Calculated properties

Calculations on Co₂NiPd (Pmm2, #25) with PBE yield a density of states within about 0.2 eV of the Fermi energy of 1.041 states/eV per atom, a ⟨vF⟩ of 2.739 10⁵ m/s, a spin polarization near the Fermi level of -72.12 % and a max. atomic spin moment ms of 1.871 μB.
Calculations on AlGaInN₃ (P3m1, #156) (uniaxial [112̄0] strain of +3.6%) with PBEsol yield a unit-cell edge length a of 3.266 angstrom, a c-axis lattice parameter of 15.97 angstrom, a D_calc of 5.578 g/cm³, a mean nearest-neighbor separation of 1.950 angstrom, a shortest bond length from Ga to its first coordination sphere of 1.926 angstrom and a longest Ga bond length in the first coordination shell of 2.011 angstrom.
Calculations on In₂NSb (Cm, #8) (uniaxial [100] strain of -3.6%) with PBEsol yield a volume per atom of 22.8 Å³/atom.
With HSE06, we obtain for an ultrathin sheet of CdSc₂Se₄ (in the MgSc₂Se₄ lattice) an ionization potential of 5.78 eV.